According to r2SCAN+rVV10, the reaction Cr(CO)6 → Cr(CO)5* + CO (neutral ligand's displacement) on hydroxylated m-HfO$_{2}$($\bar{1}$11) with 2.3 terminal and 2.3 bridging OH groups per nm² (1.31 nm² surface cell) (remark: not checked against measurements) has a reaction energy (from the separated reactants to the separated products) of 0.12 eV, a reaction energy (from the separated reactants to the adsorbed products, before desorption) of -0.52 eV and a desorption energy of the gaseous product of 0.65 eV. According to r2SCAN+rVV10//rev-vdW-DF2, the splitting of surface-bound C$_{6}$H$_{6}$ into surface-bound cyclo[CCHCHCHCHCH] and one H adatom on the (100) face of iridium (remark: not checked against measurements) has a reaction energy (each species adsorbed separately) of 0.60 eV. According to ωB97M-V//r2SCAN+rVV10, the reaction O-H* + O-Ga(NMe2)2* → (O)2Ga(NMe2)* + HNMe2 (later ligand exchange; following O-H* + Ga(NMe2)3 → O-Ga(NMe2)2* + HNMe2; the grafted Ga is bonded to one O and one OH of the surface) on hydroxylated β-Ga2O3(010), with 5.8 terminal OH and 5.8 bridging OH per nm² (1.37 nm² cell) (remark: not checked against measurements; other bonds change too) has a reaction energy (to the separated products) of 0.95 eV, a reaction energy (to the adsorbed products, before desorption) of 0.17 eV and a desorption energy of the gaseous product of 0.78 eV. According to optB88-vdW//rev-vdW-DF2, ZrHI$_{3}$_ads + H_ads → ZrI$_{3}$_ads + H$_{2}$_ads on the Al-terminated D023-ZrAl$_{3}$(110) surface (remark: this method puts whole depositions too far uphill) has a reaction energy (each species adsorbed separately) of 0.95 eV. At the r2SCAN+rVV10 level, the reaction Mg-O + NH3 → Mg-NH2 + H-O of one molecule with one Mg-O bond in CaMgSi$_{2}$O$_{6}$ glass (bond length 1.99 Å (representative site), attacked Mg bonded to 5 O, leaving O bonded to 1 Si, 1 Mg and 1 Ca, angles to the bond 101° and 114°) (remark: this method missed its lab check on reaction energies; a learned potential made the glass; other bonds change too; the search is unsure in glasses with a metal; the product is barely a minimum) shows a reaction energy (from the free gas and the empty glass, negative if favourable) of 1.83 eV. At the rev-vdW-DF2 level, the reaction Hf(N(CH3)2)3(NH3)* → Hf(N(CH3)2)2(NH3)* + N(CH3)2* on Hf/N-terminated HfN(100) (remark: this method puts whole depositions too far uphill) shows a reaction energy (each species adsorbed separately) of -0.36 eV. At the HSE06-D3(BJ)//r2SCAN+rVV10 with a ωB97M-V cluster correction level, the etch step (*Ge)(*Si)Si(OH)2 + H2O(g) + H2O(g) → (*Ge)Si(OH)3 + *SiH + H2O(g) (H2O breaking the Si-Si back bond, with a second H2O as the proton's relay; once the site has reacted with 1 H2O) on H/Si$_{0.5}$Ge$_{0.5}$(100)-(2×1) at a coverage of one H on each dimer atom (Si centre, initial d(Si–O) = 1.64, 1.65 Å, d(Si–Si) = 2.36 Å, d(Si–Ge) = 2.41 Å, breaking the bond initially 2.36 Å long, 1.22 nm² cell) (remark: not checked against measurements; one random arrangement of the alloy; other bonds change too) shows a reaction energy (from the separated reactants to the separated products) of -0.92 eV, a reaction energy (from the separated reactants to the adsorbed products, before desorption) of -2.36 eV and a desorption energy of the gaseous product of 1.44 eV. At the r2SCAN+rVV10 level, the reaction O-W(NtBu)2(NMe2)* + NH3 → O-W(NtBu)(NH2)(NHtBu)(NMe2)* (addition across a double bond; following O-H* + W(NtBu)2(NMe2)2 → O-W(NtBu)2(NMe2)* + HNMe2; the grafted W is bonded to one O of the surface) on SiO$_{2}$(101) (α-cristobalite, 4.9 single silanols/nm²) (1.63 nm² supercell) (remark: not checked against measurements) shows a reaction energy (from the separated reactants to the product) of 0.13 eV and a reaction energy (from the separated reactants to the product, at the best site found) of -0.32 eV. At the r2SCAN on r2SCAN+rVV10 geometries level, the reaction Zn-O + NH3 → Zn-NH2 + H-O of one molecule with one Zn-O bond in amorphous InGaZnO4 (at one 2.01 Å bond picked as typical, with the attacked Zn bonded to 4 O, and the leaving O to 2 Zn and 2 In at angles of 107°, 118° and 127° to the bond) (remark: the same calculation in r2SCAN+rVV10 missed its lab check on reaction energies; a learned potential made the glass; other bonds change too; the search is unsure in glasses with a metal; the molecule falls apart with next to no barrier) shows a reaction energy (from the free gas and the empty glass, negative if favourable) of 1.69 eV. According to r2SCAN on r2SCAN+rVV10 geometries, the reaction Si-O + CH3OH → Si-OCH3 + H-O of one molecule with one Si-O bond in organosilicate glass (SiCOH) with one methyl group to three Si (modelled as Si30C10O55H30) (lowest found in a search over such bonds) (remark: the same calculation in r2SCAN+rVV10 missed its lab check on reaction energies; the glass is a bond-switching model) has a reaction energy (from the free gas and the empty glass, negative if favourable) of -0.55 eV. At the optB88-vdW//rev-vdW-DF2 level, MoF* dissociation to Mo* + F* on Si-precovered (14.8 nm⁻²) Si-terminated Mo$_{3}$Si(110) (surface cell area 1.35 nm²) (remark: this method puts whole depositions too far uphill; the surface itself rearranges; the layer rearranges into a higher form than its reference, and a lower one may exist; an adsorbed state may be short-lived; the layer has a lower arrangement that the search missed) shows a reaction energy (each species adsorbed separately) of -0.19 eV. According to HSE06-D3(BJ)//r2SCAN+rVV10, the etch step *SnF2 + HCl(g) → *SnF2-Cl + H (on 1 O) (HCl splitting its H-Cl bond) on fluorine-terminated rutile SnO$_{2}$(110), terminal F 4.7 nm⁻², bridging F 4.7 nm⁻² (Sn site with starting neighbours O 2.02, O 2.02, O 2.03, O 2.03, F 2.08, F 2.08 Å, cell area 1.29 nm²) (remark: not checked against measurements; sensitive to the slab's thickness) has a reaction energy (from the separated reactants to the product) of 0.95 eV. According to r2SCAN on r2SCAN+rVV10 geometries, the reaction Si-O + CH3OH → Si-OCH3 + H-O of one molecule with one Si-O bond in HfSiO$_{4}$ glass (arithmetic mean across 3 typical bonds) (remark: the same calculation in r2SCAN+rVV10 missed its lab check on reaction energies; a learned potential made the glass; the search is unsure in glasses with a metal; at some sites the attacked bond doesn't fully break) has a reaction energy (from the free gas and the empty glass, negative if favourable) of 1.22 eV. According to r2SCAN+rVV10//rev-vdW-DF2, the reaction CCHCH2CHCCH2CH2CO* → CCHCH2CHCCHCH2CO* + H* on Pt(111) (remark: not checked against measurements) has a reaction energy (each species adsorbed separately) of -0.12 eV. At the rev-vdW-DF2 on r2SCAN+rVV10 geometries level, the reaction Al-N + HCl → Al-Cl + H-N of one molecule with one Al-N bond in Al$_{3}$O$_{3}$N glass (reaction at Al having 3 Al–O and 2 Al–N bonds, cleaving a representative 1.97 Å bond to N that is 4-fold coordinated by Al at 88°, 98° and 124° to the cleaved bond) (remark: the same calculation in r2SCAN+rVV10 missed its lab check on reaction energies; a learned potential made the glass; other bonds change too; the search is unsure in glasses with a metal; the molecule falls apart with no barrier) shows a reaction energy (from the free gas and the empty glass, negative if favourable) of 2.10 eV. At the rev-vdW-DF2//r2SCAN+rVV10 level, the ligand transfer O* + PCl3 → O-PCl2* + Cl*, which hands Cl to a top Ti atom (originally bonded to 5 O) on TiO$_{2}$ (rutile, P4₂/mnm, clean (110) surface) (1.15 nm² surface cell) (remark: not checked against measurements; sensitive to the slab's thickness) shows a reaction energy (from the separated reactants to the product, at the best site found) of -1.82 eV. According to r2SCAN+rVV10, the reaction Si-H + HCl → Si-Cl + H2 of one molecule with one Si-H bond in hydrogenated amorphous silicon, with 10% H (modelled as H12Si108) (at one 1.5 Å bond picked for a low product, with the attacked Si bonded to 1 H and 3 Si, and the leaving H to 1 Si) (remark: this method missed its lab check on reaction energies; a learned potential made the glass; some cells of the glass have a lower form) has a reaction energy (from the free gas and the empty glass, with the by-product removed to the gas, negative if favourable) of -0.92 eV. At the RPBE//rev-vdW-DF2 level, the reaction OH* → H* + O* on Si/Ti-terminated C54-TiSi2(131) (axes a < b < c) (remark: not checked against measurements) shows a reaction energy (each species adsorbed separately) of -0.41 eV. At the rev-vdW-DF2//r2SCAN+rVV10 level, the ligand transfer F* + BCl3 → Cl* + BFCl2, which hands Cl to the added Zn atom (originally bonded to 5 F) on ZnF$_{2}$(110) with one added ZnF$_{2}$ unit (1.65 nm² surface cell) (remark: not checked against measurements; the product has a lower form) shows a reaction energy (from the separated reactants to the separated products) of -0.77 eV and a desorption energy of the gaseous product of 0.59 eV. At the r2SCAN+rVV10//rev-vdW-DF2 level, the surface reaction MoI$_{4}$* + SiH$_{3}$* → MoI$_{3}$* + SiH$_{3}$I* on an Mo/Si-terminated (110) slab of tetragonal MoSi$_{2}$ (remark: this method puts whole depositions too far uphill) shows a reaction energy (each species adsorbed separately) of 0.52 eV. At the HSE06-D3(BJ)//r2SCAN+rVV10 with a ωB97M-V cluster correction level, the reaction SnCl2(g) → SnCl2* (addition to dangling bonds; the Sn atom bridges the two sites) at the two atoms of one dimer (bare Ge and bare Ge) on otherwise hydrogen-terminated Ge(001) 2x1 surface (2.56 nm² surface cell) (remark: not checked against measurements) shows a reaction energy (from the separated reactants to the product) of -1.09 eV. According to r2SCAN+rVV10//rev-vdW-DF2, the surface reaction SiH$_{3}$SiH$_{2}$* → SiH$_{3}$* + SiH$_{2}$* on the Si termination of HfSi(210) indexed with b < c < a (remark: not checked against measurements; an adsorbate has partly split) has a reaction energy (each species adsorbed separately) of 0.23 eV. According to rev-vdW-DF2//r2SCAN+rVV10, the etch step *Ru + *F → RuF(g) (the Ru is an adatom, and takes F from the terrace) on Ru(10$\bar{1}$0) with 1.1 F/nm² on the terrace (0.92 nm² surface cell) (remark: not checked against measurements; its electronic state is in doubt; r2SCAN+rVV10's magnetism here may be an artefact; the open-shell product is less sure) has a reaction energy (to the separated products) of 6.27 eV, a desorption energy of the gaseous product of 6.13 eV and a desorption energy of the gaseous product (from its lowest adsorbed form found) of 6.65 eV. According to optB88-vdW//rev-vdW-DF2, the reaction Ni(iPr-amd)* + H* → Ni* + HiPr-amd* on Al-terminated Ni2Al3(10-11) (HiPr-amd: N,N'-diisopropylacetamidine, iPr-amd: N,N'-diisopropylacetamidinate) (remark: this method puts whole depositions too far uphill) has a reaction energy (each species adsorbed separately) of 0.50 eV. At the optB88-vdW//rev-vdW-DF2 level, the surface reaction Al(CH$_{3}$)$_{2}$I* → Al(CH$_{3}$)$_{2}$* + I* over η2-CuAl(001) (Al/Cu termination, b < c < a setting) (remark: this method puts whole depositions too far uphill) shows a reaction energy (each species adsorbed separately) of 0.05 eV. According to rev-vdW-DF2//r2SCAN+rVV10, the reaction O-Zr(NEtMe)3* + OH → O-Zr(NEtMe)2(OH)* + NEtMe (ligand's substitution by a radical; following O-H* + Zr(NEtMe)4 → O-Zr(NEtMe)3* + HNEtMe; the grafted Zr is bonded to two O of the surface) on hydroxylated m-ZrO$_{2}$($\bar{1}$11) (4.5 bridging OH nm⁻²) (1.33 nm² surface cell) (remark: not checked against measurements) has a reaction energy (from the separated reactants to the separated products) of -2.03 eV. At the r2SCAN+rVV10//rev-vdW-DF2 level, the reaction Al(C2H5)2(Cp)* → Al(C$_{2}$H$_{5}$)$_{2}$* + (Cp)* on Al/Ru-terminated RuAl(110) (remark: this method puts whole depositions too far uphill; an adsorbate's ring lies on the surface, and has nearly left its metal; the slab's lower magnetic state isn't used) shows a reaction energy (each species adsorbed separately) of -0.32 eV. According to ωB97M-V//r2SCAN+rVV10, the ligand transfer F* + SiCl(CH3)3 → Cl* + SiF(CH3)3, which hands Cl to a top Al atom (originally bonded to 5 F) on α-AlF3(01-12) at its fivefold site (1.92 nm² cell) (remark: not checked against measurements; the ligand ends on another atom) has a reaction energy (from the most strongly bound state found to the separated products) of 1.81 eV. According to optB88-vdW//rev-vdW-DF2, the elementary step CH$_{3}$CH$_{2}$OH* → CH$_{3}$CHOH* + H* on Mo(110) precovered with 2.3 cyclopentadienyl groups per nm² (surface cell area 1.75 nm²) (remark: not checked against measurements) has a reaction energy (each species adsorbed separately) of -0.34 eV. At the r2SCAN+rVV10 level, the reaction Si-N + H2S → Si-SH + H-N of one molecule with one Si-N bond in H-containing amorphous SiOCN (11 at.% H, simulated as Si$_{40}$O$_{40}$N$_{18}$C$_{10}$H$_{14}$) (arithmetic mean across 3 typical bonds) (remark: this method missed its lab check on reaction energies; the glass is a bond-switching model; at some sites the attacked bond doesn't fully break) shows a reaction energy (from the free gas and the empty glass, negative if favourable) of 1.50 eV. At the r2SCAN+rVV10 level, the reaction In(CH3)2* → InCH3* + CH3* (decomposition of an adsorbed fragment; the group's CH3 moves to a surface Ga atom that is three or more bonds from its site, and its In atom bonds to a surface Ga atom that is bonded to its site) at two bonded surface atoms (Ga-CH3 and Sb-In(CH3)2) on otherwise clean GaSb(110) (1.58 nm² cell) (remark: not checked against measurements; the surface rearranged as it relaxed) shows a reaction energy of 0.21 eV and a reaction energy (to the product, at the best site found) of -0.20 eV. According to RPBE//rev-vdW-DF2, the elementary step CH$_{3}$OH* → CH$_{3}$O* + H* on Rh(111) precovered with 1.9 cyclopentadienyl groups per nm² (surface cell area 1.57 nm²) (remark: not checked against measurements) has a reaction energy (each species adsorbed separately) of 0.26 eV.